| Compound | Case | Method | Remark | Result |
|---|---|---|---|---|
| decomposition of surface-bound CH₂CHCCH to surface-bound CHCHCCH and hydrogen adatom on Mo(110) | - | RPBE//rev-vdW-DF2 | - | Ea from the adsorbed reactant 0.55 eV; energy of the activated complex relative to the reactant in the gas phase -3.06 eV |
| elementary step CH₃CH* + * → CH₃C* + H* on NbSi₂(101̄2) with Si termination | - | rev-vdW-DF2 | this method missed its lab check | Ea from the adsorbed reactant 0.48 eV |
| the reaction Ru(EtCp)(dmpd)* → Ru(dmpd)* + (EtCp)* on Ru(0001) precovered with 5.0 O per nm² | 1.59 nm² cell, dmpd: 2,4-dimethylpentadienyl | RPBE//rev-vdW-DF2 | the saddle is mainly another motion than the bond's breaking; the reactant is unbound in this method, so this means little | Ea from the adsorbed reactant 2.07 eV |
| IrF* dissociation to Ir* and F* on Ir(111) at a preadsorbed Si coverage of 16.5 nm⁻² | lateral cell area: 1.03 nm² | RPBE//rev-vdW-DF2 | the surface itself rearranges; the layer rearranges into a lower form than its reference; the layer has a lower arrangement that the search missed; the barrier may be far too high, as the path may not begin at the reactant's lowest pose; counts from the reactant's rearranged layer; the top may be too high, as its layer is in a higher form than the reactant's; the layer is metastable | Ea from the adsorbed reactant 0.41 eV |
| the reaction SiClF2* → SiF2* + Cl* on Si-terminated hexagonal MoSi2(10-11) | - | r²SCAN+rVV10//rev-vdW-DF2 | the same calculation in rev-vdW-DF2 missed its lab check; the saddle has no imaginary mode on a rigid slab | Ea from the adsorbed reactant 0.12 eV |
| decomposition of surface-bound CHCHC(O)CHCC to surface-bound CCHC(O)CHCC and hydrogen adatom on Rh(211) | - | rev-vdW-DF2 | this method missed its lab check | Ea from the adsorbed reactant 0.54 eV |
| the reaction SiCH3* → CH3* + Si* on Si-terminated C49-TiSi2(021) (axes a < c < b) | - | rev-vdW-DF2 | this method missed its lab check | Ea from the adsorbed reactant 1.55 eV |
| H-elimination step cyclo[CH₂CH₂CH₂CH₂CH₂CH]* → cyclo[CH₂CH₂CH₂CH₂CHCH]* + H* on an Cu(111) slab | - | optB88-vdW//rev-vdW-DF2 | the same calculation in rev-vdW-DF2 missed its lab check | Ea from the adsorbed reactant 0.91 eV |
| elementary step W(OH)Cl₄* + * → WCl₄* + OH* on W(110) | - | RPBE//rev-vdW-DF2 | - | Ea from the adsorbed reactant 0.15 eV |
| reaction Mo((CH3)3CNH)(NH3)* → Mo((CH3)3CNH)(NH2)* + H* on Mo/N-terminated β-Mo2N(001) | - | optB88-vdW//rev-vdW-DF2 | the same calculation in rev-vdW-DF2 missed its lab check; the program warned about an electronic state | Ea from the adsorbed reactant 0.58 eV |
| surface dissociation step SiH₃Cl* + * → SiH₃* + Cl* on Ni/Si-terminated NiSi(111) | - | RPBE//rev-vdW-DF2 | a lower path, on which other bonds change too, may exist; the reactant is unbound in this method, so this means little | Ea from the adsorbed reactant 0.61 eV |
| reaction CH₃CH₂CH* → CH₃CH₂C* + H* on Ru/Si-terminated CsCl-type RuSi(110) | - | rev-vdW-DF2 | this method missed its lab check | Ea from the adsorbed reactant 0.17 eV |
| CCN* → C2* + N* on the Si-terminated tetragonal WSi₂(112) surface | - | RPBE//rev-vdW-DF2 | a much lower path may exist | Ea from the adsorbed reactant 2.04 eV |
| reaction AlCpI2* → AlI2* + (Cp)* on Al/Co-terminated CoAl(110) | - | rev-vdW-DF2 | this method missed its lab check; a bond is so stretched that an adsorbate may be little more than its pieces; close to its periodic image, so may depend on the cell's size; the barrier may be far too high, as the path may not begin at the reactant's lowest pose; only an estimate, as no saddle converged | Ea from the adsorbed reactant 0.73 eV |
| the reaction cyclo[CH2CH2CH2CHCHCH]* → chd* + H* on Al-terminated γ-TiAl(110) | chd: 1,3-cyclohexadiene | optB88-vdW//rev-vdW-DF2 | the same calculation in rev-vdW-DF2 missed its lab check | Ea from the adsorbed reactant 1.09 eV |
| H scission step AlH₃(N(CH₃)₃)* → AlH₂(N(CH₃)₃)* + H* on the Al termination of Al₃Ti(110) | - | optB88-vdW//rev-vdW-DF2 | the same calculation in rev-vdW-DF2 missed its lab check | Ea from the adsorbed reactant 0.11 eV; energy of the activated complex relative to the reactant in the gas phase -1.27 eV |